Simulation summary

hafnium(III) nitride in Fm3̄m, no. 225, beryllium replacing nitrogen (Be_N) / DFT (r2SCAN) / Bader charge on Be: -1.19 e / Be magnetic moment: 0 μB / relaxation volume: 6.9 Å³ / minimum Be-Hf distance: 2.29 Å